First-principles data

Compound, Symmetry, Theory, Remark, ΔE_mix vs. C2 Zn₂Sn₂PAs₃ and C2 Zn₂Sn₂NAs₃ [meV per atom]
Sn₄Zn₄PNAs₆, P1, HSE06, doubtful: it includes the strain energy of another functional's geometry, 15.30